First-principles data

C$_{15}$H$_{18}$ClNO (P2$_1$, no. 4) / r²SCAN+rVV10 shifted to the HSE06 gap / refractive index at long wavelengths 1.71 / electronic permittivity 2.93 / refractive index at 589 nm 1.74 / birefringence at long wavelengths 0.158 / birefringence at 589 nm 0.175 / Abbe number 33
Mg8In2Sn (C2/m) / r²SCAN / permittivity at 633 nm (ε1) -31 / permittivity at 633 nm (ε2) 22
Pt$_2$TiZn$_2$ (Cmmm, no. 65) / r²SCAN / permittivity at 633 nm (ε1) -2.7 / permittivity at 633 nm (ε2) 16
Ag$_2$CaS$_2$ (P$\bar{3}$m1, no. 164) / r²SCAN / hole mass (in the ab plane) 1.2 m_e / hole mass (along c) 0.68 m_e
Rh$_5$S$_8$Zn (F$\bar{4}$3m, no. 216) / r²SCAN / other spins edge below the valence band top 0.18 eV / other spins edge above the conduction band bottom 0.74 eV
hexagonal B$_2$V / r²SCAN / elastic constant (C11) 719 GPa / elastic constant (C12) 123 GPa / elastic constant (C13) 125 GPa / elastic constant (C33) 514 GPa / elastic constant (C44) 235 GPa
Sr2InNpO6 (P21/c) / r²SCAN+U / formation energy -2.98 eV per atom
LiAsF$_6$·3H$_2$O (P6$_3$mc, no. 186) / r²SCAN+rVV10 / bulk modulus 24 GPa
ZnCr2O4 (Fd-3m) / r²SCAN+U / shear modulus 78.7 GPa / Young's modulus 209 GPa / Poisson ratio 0.33 / density 5.36 g/cm³ / hydrostatic bulk modulus 199 GPa / universal anisotropy index 0.22; vs experiment: density 5.3 g/cm³ (spinel), bulk modulus 183.1 GPa (spinel)
Ca$_2$Se$_4$Sn (Pnma, no. 62) / r²SCAN+rVV10 / elastic constant (C11) 47.1 GPa / elastic constant (C12) 28.5 GPa / elastic constant (C13) 26.5 GPa / elastic constant (C22) 52.4 GPa / elastic constant (C23) 28.0 GPa / elastic constant (C33) 78.0 GPa
LiUTiS4 (Imma) / r²SCAN / mean Bader basin volume (Li) 4.0 Å³ / mean Bader basin volume (U) 19.5 Å³ / mean Bader basin volume (Ti) 9.8 Å³ / mean Bader basin volume (S) 30.0 Å³
O$_2$RbSc (R$\bar{3}$m, no. 166) / r²SCAN / electron effective mass 0.64 electron masses